Calculated properties

| crystal | space group | theory | volume [Å³/atom] |
|---|---|---|---|
| tetragonal Au2In2SnSb | P-4m2 | TM | 24.2 |
| WPtNi | I4mm | HSEsol | 13.3 |